First-principles data

| Formula | System | Method | Remark | ¹⁷O C_Q [MHz] |
|---|---|---|---|---|
| low-density a-InGaZnO$_4$ (ρ = 4.75 g/cm³) | O atom (bonded to 3 In and 1 Zn; 3.17 Å from the defect) at interstitial H (charge +1; as a hydroxyl; nearest metals Zn at 2.5 Å, Ga at 2.6 Å, Zn at 2.6 Å, In at 2.6 Å and In at 2.8 Å) | HSE06 on r2SCAN geometries | such values missed their lab check; a learned potential made the glass | -1.00 |